Calculated properties

Br loss from adsorbed ScBr$_3$ to give ScBr$_2$* and Br* on the Al/Sc termination of Al$_3$Sc(111) after preadsorption of 3.4 CH$_3$CH(CH$_2$)CH$_3$/nm², periodic surface cell of 1.16 square nanometres by rev-vdW-DF2 (remark: the barrier may be too high, as the path starts above the reactants' lowest state; the saddle has no imaginary mode on a rigid slab; the layer rearranges into a higher form than its reference, and a lower one may exist) → Sc–Br distance in the transition state, breaking bond 3.80 Å, net Bader charge of the adsorbate at the transition state -0.38 e, ZPE correction to E$_a$,fwd -0.01 eV